DFT results

Formula	Symmetry	Case	Theory	Density of states within about 0.2 eV of the Fermi level [states/eV per atom]	Spin polarisation near the Fermi level [%]	Largest spin moment on one atom [μB]
IrRhCo2	I-4m2	(100) surface, 3.6 Å film	DFT (r2SCAN)	0.930	-31.91	2.203